DFT results

- AuBiF₄ (No. 65): PET-MAD-S 1.6+D3(BJ) (machine-learned potential) heat of formation -1.67 eV/atom
- NbO₆RuSr₂ (No. 12), under biaxial strain of -0.8% in the (001) plane: PBEsol unit cell dimension a 9.604 Å, b-axis length 5.534 Å, cell parameter along the c axis 5.638 Å, mass density 6.298 g/cm^3, ⟨dNN⟩ 2.095 Å, shortest bond length from Sr to its first coordination sphere 2.577 Å
- rutile-type F₂V, under biaxial strain of -0.5% in the (001) plane: mBJ orientationally averaged effective hole mass (harmonic average) 4.375 m0, maximum local spin moment 2.760 μ_B
- B₆N₅P (No. 155): optB86b-vdW electron band mass 0.76 m0
- LiO₂W (No. 166): WC density of states within about 0.2 eV of the Fermi energy 0.213 states/eV per atom, average electron speed at the Fermi level 7.503 10⁵ m/s
- BaSe (No. 194), relaxed at 0.5 GPa from wurtzite: r2SCAN mass density 4.074 g/cm^3, ⟨dNN⟩ 3.211 Å, shortest Ba–X distance (X any atom) 3.211 Å [experiment: BaSe (cubic, Fm-3m) at ambient pressure: density = 5.02 g/cm³ (298 K)]
- F₂GeN₂Si (No. 65), under 3 GPa: LDA computed Eg (direct) 1.440 eV
- CaMgOS (No. 160): revTPSS orientationally averaged effective hole mass (harmonic average) 0.591 m0